{"compound": "Sc solute at the (11-21)[1-100] symmetrical tilt grain boundary in hcp Ru", "system": "0.84 nm² per solute atom", "method": "r2SCAN", "remark": "not checked against measurements; the host has moments that may be an artifact", "free-surface segregation energy from a substitutional site in bulk Ru (negative if bound) (solute at its most stable site on either fracture surface) [eV]": -2.16}
{"compound": "OH-covered monoclinic HfO2(-111) (2.3 terminal OH nm⁻², 2.3 bridging OH nm⁻²)", "system": "band of the symmetric C-H stretch of CH3 bonded to C (one mode per cell) at the reacting site after the step OH* + EtSH → SEt* + H2O, A_cell = 1.3 nm²", "method": "r2SCAN+rVV10", "remark": "the product may have lower forms", "mean length of the stretching bonds [Å]": 1.094, "Cartesian force constant between the bond's two atoms (along the bond) [eV/Å²]": 29.5}
{"compound": "an isolated pair of neutral Na and Ru atoms", "system": "lowest electronic state found, relative to the separate atoms", "method": "scalar-relativistic PBE0", "remark": "not checked against measurements", "interaction energy (0.2 Å apart) [eV]": 9021.7, "interaction energy (0.25 Å apart) [eV]": 5551.7, "interaction energy (0.3 Å apart) [eV]": 3615.2, "interaction energy (0.35 Å apart) [eV]": 2483.0, "interaction energy (0.4 Å apart) [eV]": 1780.8, "interaction energy (0.45 Å apart) [eV]": 1305.0}
{"compound": "TaSi2", "space_group": "P6222, #180", "system": "vacancy-mediated Co diffusion, Si-site substitutional–vacancy pair, vacancy also on the Si site", "method": "RPBE on r2SCAN geometries", "remark": "the same calculation in r2SCAN missed its lab check", "activation energy of diffusion at a fixed vacancy concentration [eV]": 0.87}
{"compound": "Σ27 (115)[1-10] symmetric tilt grain boundary in rock-salt TiC", "method": "r2SCAN", "remark": "not checked against measurements", "work of separation [J/m²]": 3.11}
{"compound": "Ge(111):Cl (1 Cl per top Ge)", "system": "etch step (*Ge)3GeCl + H2O(g) → (*Ge)3Ge(OH) + HCl(g) (H2O replacing Cl), 1.25 nm² slab model", "method": "rev-vdW-DF2//r2SCAN+rVV10", "remark": "not checked against measurements", "adsorption energy before reaction (negative if bound) [eV]": -0.11, "reaction energy (from the separated reactants to the separated products) [eV]": 0.52, "reaction energy (from the separated reactants to the adsorbed products, before desorption) [eV]": 0.27, "desorption energy of the gaseous product [eV]": 0.26}
{"compound": "MgO", "system": "Br at the O position, q = +1, defect density 1×10²⁰ cm⁻³, without phonon-carrier scattering", "method": "r2SCAN + T-matrix and Boltzmann transport", "remark": "this method missed its lab check on dopants that give free carriers; the defect's scattering is probably a little low", "lattice thermal conductivity at 200 K [W/(m K)]": 55.0, "lattice thermal conductivity at 400 K [W/(m K)]": 29.2, "lattice thermal conductivity at 600 K [W/(m K)]": 19.8}
{"compound": "a-SiO2 slab with 4.1 surface OH per nm²", "system": "reaction [C4H10O3P]* + Mo(cht)(CO)3 → [C4H10O3P]Mo(cht)(CO)2* + CO (Mo(cht)(CO)3 = tricarbonyl(cycloheptatriene)molybdenum) at a full inhibitor layer of butylphosphonic acid (bound by BuPO3H2 + OH* → PC4H10O3* + H2O; 3.4 per nm²), less one molecule per cell,, 1.45 nm² supercell, gas pressure 10 Pa", "method": "transition-state theory on ωB97M-V//r2SCAN+rVV10", "remark": "not checked against measurements; an unconfirmed saddle; one patch of a glass that a learned potential made; the slab has a lower form; with estimated vibrations", "Arrhenius activation energy of the reaction from the adsorbed state (250 °C) [eV]": 1.25, "log10 of the rate constant of the reaction from the adsorbed state in s⁻¹ (250 °C)": 1.2, "log10 of the reverse rate constant in s⁻¹ (250 °C)": 7.2, "log10 of the reaction probability per collision (250 °C)": -10.3}
{"compound": "(NH2 + H)/Si(100)-(2×1) (1 NH2 and 1 H per dimer, all NH2 on the same side of the row)", "system": "inhibitor layer of butanethiol (bound by BuSH + NH2* → C4H9S* + NH3), slab cell with a surface area of 1.18 nm²", "method": "r2SCAN+rVV10", "remark": "this method missed its lab check on layers' densities and losses; this layer may not form", "reaction energy per added molecule (from 0 to 0.8 per nm²) [eV]": -0.64, "reaction energy per added molecule (from 0.8 to 1.7 per nm²) [eV]": -0.71, "reaction energy per added molecule (from 1.7 to 2.5 per nm²) [eV]": -0.50, "reaction energy per added molecule (from 2.5 to 3.4 per nm²) [eV]": -0.50}
{"compound": "Ga2O3 (amorphous)", "system": "Ga atom (bonded to 4 O; 2.43 Å from the defect) at an O vacancy holding two H (charge +2; as one H on metal and a hydroxyl; the missing O was bonded to 3 Ga; nearest metals Ga at 1.8 Å, Ga at 1.9 Å, Ga at 2.4 Å, Ga at 3.1 Å and Ga at 3.5 Å)", "method": "HSE06 on r2SCAN geometries", "remark": "such values missed their lab check; a learned potential made the glass", "quadrupole coupling C_Q of ⁷¹Ga [MHz]": -13.5}
{"compound": "the reaction Al(CH3)2Br* → Al(CH3)Br* + CH3* on Al-terminated Al3Ta(110)", "method": "r2SCAN+rVV10//rev-vdW-DF2", "remark": "the same calculation in rev-vdW-DF2 missed its lab check; no saddle was found on the path; the top lies below the separated reactants or products", "energy of the proposed path's top above the adsorbed reactant [eV]": 0.10, "energy of the proposed path's top relative to the gas-phase reactant [eV]": -1.63}
{"compound": "Al in place of one Ti atom 1.8 Å below the Si-terminated C54-TiSi2(111) surface", "system": "axes a < b < c", "method": "BEEF-vdW on rescaled rev-vdW-DF2 geometries", "remark": "the same calculation in rev-vdW-DF2 missed its lab check on pure metals; the clean surface is partly reconstructed", "substitution energy (Al taken from solid Al, Ti returned to solid Ti) [eV]": 2.52, "segregation energy (from the like site 4.7 Å deep, negative if this site is favored) [eV]": -0.41}
{"compound": "LaMgCu2", "space_group": "P63/mmc, #194", "system": "at the r2SCAN equilibrium geometry", "method": "r2SCAN", "ballistic conductance per area (across the (0001) plane) [×10¹⁵ S/m²]": 0.372, "ballistic conductance per area (across the (10-10) plane) [×10¹⁵ S/m²]": 0.651, "ballistic conductance per area (across the (11-20) plane) [×10¹⁵ S/m²]": 0.654, "ballistic conductance per area (across the (10-11) plane) [×10¹⁵ S/m²]": 0.625}
{"compound": "gaseous Co(O2CH)2", "system": "name: bis(formato)cobalt", "method": "ωB97M-V//ωB97X-D3(BJ)", "electronic energy of the doublet relative to the quartet [eV]": 0.52}
{"compound": "the gas-phase dissociative electron attachment e⁻ + GaMe3(C2H4) → GaMe2(C2H4)⁻ + CH3", "method": "CCSD(T)//ωB97X-D3(BJ)", "remark": "not checked against measurements", "thermochemical threshold energy at 0 K [eV]": 1.61}
{"compound": "gaseous P(SH)2", "system": "name: bis(sulfanyl)phosphorus", "method": "ωB97M-V//ωB97X-D3(BJ)", "remark": "not checked against measurements", "vertical ionization energy [eV]": 7.47, "adiabatic ionization energy [eV]": 7.29, "vertical electron affinity [eV]": 0.87, "adiabatic electron affinity [eV]": 1.71, "anion vertical detachment energy [eV]": 2.09}